First-principles data

Formula & Space group & Case & Theory & Remark & Result \\
\hline
PbSn3Te4 & Pm-3m & holes & HSE06+SOC & - & Seebeck coefficient S at T = 900 K and doping concentration 1e+18 cm⁻³ 76 μV K⁻¹; Seebeck coefficient S at T = 900 K and doping concentration 1e+19 cm⁻³ 101 μV K⁻¹; Seebeck coefficient S at T = 900 K and doping concentration 1e+20 cm⁻³ 183 μV K⁻¹; Seebeck coefficient S at T = 900 K and doping concentration 1e+21 cm⁻³ 89 μV K⁻¹ \\
Ca2MgBi2 & Cmc2_1, no. 36 & p-type conduction & HSE06+SOC & - & Seebeck coefficient S at room temperature and doping concentration 1e+18 cm⁻³ 264 μV K⁻¹; Seebeck coefficient S at room temperature and doping concentration 1e+19 cm⁻³ 113 μV K⁻¹; Seebeck coefficient S at room temperature and doping concentration 1e+20 cm⁻³ 43 μV K⁻¹ \\
DyCuOSe & P4/nmm, no. 129 & mobile electrons & r2SCAN+SOC & - & Seebeck coefficient S at room temperature and doping concentration 1e+18 cm⁻³ -325 μV K⁻¹; Seebeck coefficient S at room temperature and doping concentration 1e+19 cm⁻³ -146 μV K⁻¹; Seebeck coefficient S at room temperature and doping concentration 1e+20 cm⁻³ -42 μV K⁻¹ \\
Sc4S3 & Cmmm, no. 65 & - & r2SCAN & - & per-axis rms displacement of Sc atoms from equilibrium at 0 K 0.048 Å; per-axis rms displacement of S atoms from equilibrium at 0 K 0.047 Å \\
CuZn2GaS4 & I-42m, no. 121 & at T = 300 K & r2SCAN & - & phonon thermal conductivity in the a direction inside one 100 nm grain 5.3 W m⁻¹ K⁻¹; intragranular κ_lat along the b axis (grain size 100 nm) 5.3 W m⁻¹ K⁻¹; κL along c in a single 100 nm grain 5.5 W m⁻¹ K⁻¹ \\
Bi3O3S & R-3, no. 148 & - & r2SCAN & has imaginary modes & frequency of the most unstable phonon mode -42 cm-1 \\
Ba3OSe2 & C2/c, no. 15 & - & r2SCAN and r2SCAN+rVV10 & - & highest longitudinal-optic (LO) polar mode frequency 422 cm-1 \\
SrPt4As6 & C2/c, no. 15 & mobile electrons & HSE06+SOC & - & Seebeck coefficient S at T = 900 K and doping concentration 1e+18 cm⁻³ -115 μV K⁻¹; Seebeck coefficient S at T = 900 K and doping concentration 1e+19 cm⁻³ -285 μV K⁻¹; Seebeck coefficient S at T = 900 K and doping concentration 1e+20 cm⁻³ -177 μV K⁻¹; Seebeck coefficient S at T = 900 K and doping concentration 1e+21 cm⁻³ -54 μV K⁻¹ \\
YFe6Ga6 & Immm, no. 71 & - & r2SCAN & without LO-TO splitting & highest phonon wavenumber at q = 0 (without LO–TO splitting) 295 cm-1 \\
BiIrTe & P2_13, no. 198 & - & r2SCAN & - & maximum longitudinal piezoelectric coefficient e33* 0.16 C m⁻²; maximum longitudinal piezoelectric strain coefficient 1.2 pC/N; largest shear piezoelectric strain coefficient 2.1 pC/N; unsigned hydrostatic piezo coefficient dh 0.0 pC/N; maximum longitudinal piezoelectric voltage coefficient 4.4 mV m/N; largest squared thickness coupling factor 0.0 % \\
Mg2ZnSeS2 & Cmc2_1, no. 36 & - & r2SCAN & - & wavenumber of the most intense infrared band 333 cm-1; absolute infrared intensity of the most intense band 438 km/mol; summed IR intensity ΣI_IR 1949 km/mol; highest longitudinal-optic (LO) polar mode frequency 402 cm-1 \\
Cs2Li3I5 & C2/m, no. 12 & - & r2SCAN+rVV10 & - & constant-volume specific heat capacity at 298 K 0.260 J g⁻¹ K⁻¹ \\